Calculated properties

When the bound C–vacancy pair, with the vacancy on the Ir site, in iridium oxide in P42/mnm (C with 3 O neighbors, incl. vacancy formation, μ_C from diamond, μ_Ir from pure Ir) is calculated with r²SCAN+rVV10 on rescaled r²SCAN geometries (remark: not checked against measurements), the heat of solution without zero-point correction is 2.53 eV.
When the reaction Ni(acac)2* → Ni(acac)* + acac* on Al/Ni-terminated NiAl(110) precovered with 3.0 C2H5 per nm² (1.64 nm² cell, acac: acetylacetonate) is calculated with harmonic transition-state theory on r²SCAN+rVV10//rev-vdW-DF2 (remark: the same calculation in rev-vdW-DF2 missed its lab check on clean surfaces' barriers; the path may rise further; only an estimate, as no saddle converged; may be too fast, as any rise to the separated fragments isn't counted), the log10(kf/s⁻¹) at 200 °C is 5.4, the log10(kf/s⁻¹) at 300 °C is 6.5, the log10(kf/s⁻¹) at 400 °C is 7.3 and the log10 of the reactive sticking probability at 300 °C, assuming no blocking by the layer is 0.0.
We ran RPBE on rescaled r²SCAN geometries on one chlorine atom introduced into the amorphous Ta4N structure (single cell, most stable site, neighbours Ta 2.43, 2.46, 2.68, 2.76, 2.78 Å, no ZPE) (remark: not checked against measurements; a most stable site has a host atom moved to another place, and a lower one may have been missed; a learned potential made the glass) and found that its energy of solution per solute atom at the most favorable site with respect to gas-phase Cl2 is 0.00 eV.
We ran r²SCAN ΔSCF on a Ga atom (neighbours O at 1.84, 1.88, 1.88, 2.00 and 2.08 Å; nearest metal Zn at 2.98 Å) in a-InGaZnO (In:Ga:Zn = 5:1:6) (quenched structure 5, no defects) (remark: not checked against measurements; a learned potential made the glass) and found that its Ga 2p chemical shift in binding energy, referenced to the average of all Ga sites in the defect-free film is -0.35 eV.
We ran r²SCAN on the Ca–B complex (CaGa–BGa) in gallium nitride (charge -1, Cs symmetry, local vibrational mode: the 6th highest of 8 found about its light atoms, in a phonon gap) (remark: its lab check passed, but had no case like this; the structure may be metastable in r2SCAN) and found that its harmonic vibrational frequency shift on substituting ¹⁰B for the defect's ¹¹B is 5.1 cm^-1.
When an O atom (bonded to 2 Ga and 1 Zn at 1.81 to 1.96 Å) in amorphous Ga-Zn oxide (Ga:Zn = 5:1) (defect-free, quenched sample 6) is calculated with r²SCAN with semicore states (remark: such values missed their lab check; a learned potential made the glass), the ¹⁷O quadrupole coupling constant (C_Q) is 5.24 MHz.
When a La substitutional on Al (LaAl) in Al3Ni2 in P-3m1 (most favorable crystallographically distinct site) is calculated with optB86b-vdW on r²SCAN geometries (remark: not checked against measurements), the solution energy of La relative to bulk La and bulk Al is 2.44 eV.
We ran G0W0@ωB97X-D3(BJ)//ωB97X-D3(BJ) on gaseous InMe(PH3) (name: methyl(phosphine)indium) (remark: not checked against measurements) and found that its negative of the energy of occupied level 8 relative to vacuum, counted from the highest, degenerate levels grouped is 23.5 eV.
When a Mg substitutional on Hf (MgHf) in baddeleyite-type hafnium oxide (orientation-averaged, 1E20 defects/cm3, defect charge +1 e, 1 unpaired e⁻, free-carrier scattering not included) is calculated with r²SCAN + T-matrix and Boltzmann transport (remark: this method missed its lab check on dopants that give free carriers; the defect's scattering is probably a little low; leaves out scattering by the defect's spin or reorientation; the host's anharmonic force constants fit less well than usual; rough, as a distortion around the defect is nearly unstable), the κ_lat(200 K) is 11.6 W/(m K), the κ_lat(400 K) is 6.97 W/(m K) and the κ_lat(600 K) is 5.14 W/(m K).
When the formation of SiF3(OH) and Al(OH)3(H2O) from H2O and SiF3(OAl(OH)2(H2O)) in an aqueous medium (1 M undissociated species in pure water, implicit solvent only) is calculated with ωB97M-V/SMD//B3LYP-D4 (remark: checked against only a few measurements), the free-energy change ΔG from reactants to products at 25 °C is 27.1 kJ/mol and the ΔE_elec of reaction is 51.0 kJ/mol.
When Nb at the fcc Rh Σ5 (310)[001] symmetric tilt GB (lowest-energy site, one solute atom per 0.91 nm²) is calculated with r²SCAN, the distance between the niobium solute and its closest rhodium neighbor is 2.62 Å, the Bader partial charge of the Nb impurity atom is 1.53 e and the V_Vor(Nb solute) is 13.8 Å3.
We ran rev-vdW-DF2 on the reaction Co(CH2CHCH2)(CO)3* → Co(CH2CHCH2)(CO)2* + CO* on Si-terminated CoSi2(111) precovered with 6.1 CH2CHCH2 per nm² (1.49 nm² cell) (remark: the surface itself rearranges; a lower path may have been missed) and found that its r(Co···C) of the scissile bond in the transition structure is 3.12 Å, its transition-state imaginary-mode wavenumber with immobile slab atoms, sign dropped is 50 cm^-1, its Bader charge on the adsorbate in the transition state (net) is -0.02 e and its E_ZPE(TS) − E_ZPE(IS) is -0.08 eV.
When (La, W)-codoped t-Hf0.5Zr0.5O2 (P42/nmc) with dopants on 12.5% and 6.25% of cation sites, respectively (fully relaxed, single Hf13Zr13La4W2O64 SQS) is calculated with r²SCAN+rVV10 (remark: the tetragonal cell is distorted, and is tetragonal only on average), the mean Bader net atomic charge on lanthanum is 2.17 e.
We ran RPBE on an isolated W atom adsorbed on Ru(0001) covered by two pseudomorphic Ag overlayers (remark: the same calculation in r2SCAN+rVV10 missed its lab check on metal adatoms; the adatom is only metastable, as it can enter the surface; a lower site may have been missed; the adatom is metastable, as it's lower once it enters or rearranges the surface; the adatom is partly embedded, or the surface buckles under it; the added element's arrangement is assumed) and found that its adatom adsorption energy, E_ads = E(slab+atom) − E(slab) − E(atom) is -3.045 eV.
We ran r²SCAN+rVV10 on the SrIrO3(001)/wz-Al0.67Sc0.33N(0001)/SrIrO3(001) heterostructure in short circuit with IrO2 electrode termination at both interfaces (8 cation planes thick, ordered alloy with zigzag chains of the rarer cation, cubic perovskite SrIrO3 strained to fit the film, single domain, polarity named as it started, planes counted from the interface that the polarization points away from) (remark: not checked against measurements; the electrode is strained by up to 5.1%; the film didn't stay uniform, so its phase and any polarization are only the starting ones; an electrode reconstructed; an interface reacted) and found that its mean Bader charge per cation in cation plane 1 is 2.25 e, its mean Bader charge per cation in cation plane 2 is 2.22 e, its mean Bader charge per cation in cation plane 3 is 2.23 e, its mean Bader charge per cation in cation plane 4 is 2.23 e, its mean Bader charge per cation in cation plane 5 is 2.23 e and its mean Bader charge per cation in cation plane 6 is 2.23 e.
When the P–C complex (PGe–CGe) in germanium (μ_tot(q = 0) = 1 μB, μ_tot(q = -1) = 0 μB) is calculated with r²SCAN + one-dimensional multiphonon theory with HSE06 coupling (remark: the pair isn't bound at some charges; from an extrapolated curve; other routes probably dominate; such values missed their lab check badly, and real capture can be far faster), the direct NMP hole capture cross section, 300 K, charge state -1 is 4.2e-16 cm².
We ran PBEsol on r²SCAN geometries on Bi diffusing by the vacancy mechanism in ruthenium aluminide in Pm-3m (on the Ru sublattice, in a pair with one Ru vacancy) (remark: not checked against measurements; an upper bound; activation energies built on it missed their lab check) and found that its activation energy for migration in three dimensions is 2.55 eV and its peak energy of the highest impurity–vacancy exchange step, measured from the most strongly bound impurity–vacancy pair is 1.86 eV.
We ran r²SCAN on cleavage along a (10-10) plane doped with Fe at Al sites in aluminum nitride in P63mc (wurtzite, 1.62 Fe atoms/nm² (1 per 4 primitive surface cells), charge-neutral supercell, cleavage across an interlayer spacing of 1.79 Å, both faces terminated by Al and N, Fe in the bulk before cleavage) (remark: on a k-mesh that may miss the band edges) and found that its theoretical effective band gap counting any in-gap defect levels is 2.22 eV.
We ran RPBE on rescaled rev-vdW-DF2 geometries on interstitially dissolved oxygen just under the stepped (211) face of iridium (adsorbate density 5.5 O nm⁻² (4/cell), lowest-energy position of the weakest-bound atom for depths from 2.15 to 4.3 Å, remaining adsorbates on the surface) (remark: the same calculation in rev-vdW-DF2 missed its lab check on pure metals) and found that its relative energy vs. surface O is 3.43 eV.
We ran a mean-field microkinetic model on RPBE//rev-vdW-DF2 (worse than guessing on published processes) on thermal ALD of ZrAl3 on Al-terminated D023-ZrAl3(110) from ZrI4, then AlH3(N(CH3)3) (doses: 10 Pa for 2 s then 100 Pa for 10 s, with 5 s purges) (remark: this model missed its lab check; some by-products' volatility is assumed; the cycles deposit an excess of the co-reactant's metal, off the film's composition; the amount may depend on the film's assumed reach; the co-reactant alone keeps depositing its own metal) and found that its net Al growth per cycle at 200 °C is 50000 atoms/nm², its net Zr growth per cycle at 200 °C is 5.3 atoms/nm², its net Al growth per cycle at 300 °C is 1.2e+06 atoms/nm², its net Zr growth per cycle at 300 °C is 8.4 atoms/nm², its net Al growth per cycle at 400 °C is 5.9e+06 atoms/nm² and its net Zr growth per cycle at 400 °C is 7.0 atoms/nm².
When gaseous acac (name: the neutral radical of the acetylacetonato ligand) is calculated with G0W0@ωB97X-D3(BJ)//ωB97X-D3(BJ) (remark: not checked against measurements), the negative of the energy of occupied level 13 relative to vacuum, counted from the highest, degenerate levels grouped is 15.2 eV, the negative of the energy of occupied level 14 relative to vacuum, counted from the highest, degenerate levels grouped is 15.3 eV, the negative of the energy of occupied level 15 relative to vacuum, counted from the highest, degenerate levels grouped is 15.4 eV, the negative of the energy of occupied level 16 relative to vacuum, counted from the highest, degenerate levels grouped is 15.9 eV, the negative of the energy of occupied level 17 relative to vacuum, counted from the highest, degenerate levels grouped is 16.3 eV and the negative of the energy of occupied level 18 relative to vacuum, counted from the highest, degenerate levels grouped is 16.7 eV.
We ran optB86b-vdW on r²SCAN geometries on Mg diffusing by the vacancy mechanism in titanium disilicide in Cmcm (substituting for Si, with an Si vacancy partner, cell setting a < c < b, rich conditions bounded by the elemental phases or by spontaneous vacancy formation, other compounds neglected) (remark: the same calculation in r2SCAN missed its lab check; diffusion in real samples may be far faster) and found that its Ea for diffusion, equilibrium cv, Ti-rich is 0.60 eV and its Ea for diffusion, equilibrium cv, Si-rich is 1.44 eV.
When the reaction Ni(iPr-amd)2* → Ni(iPr-amd)* + iPr-amd* on Ni/Si-terminated NiSi(111) precovered with 3.9 Cl per nm² (1.54 nm² cell, iPr-amd: N,N'-diisopropylacetamidinate) is calculated with optB88-vdW//rev-vdW-DF2 (remark: the same calculation in rev-vdW-DF2 missed its lab check on clean surfaces' barriers; the saddle has no imaginary mode on a rigid slab; the layer rearranges into a higher form than its reference, and a lower one may exist; the search may have missed a lower arrangement of the layer), the transition-state energy referenced to the vapour-phase reactant is -2.20 eV.
When Ga single atom + V_Te(top) in free-standing 1H-MoTe2 monolayer (adsorbed state reached from the upper face, periodic substrate layer of 62 atoms) is calculated with HSE06+rVV10 on r²SCAN+rVV10 geometries, the HOMO energy relative to the vacuum level on the atom's side is -5.25 eV and the lowest unoccupied molecular orbital (LUMO) energy with respect to the vacuum on the atom's side of the sheet is -4.46 eV.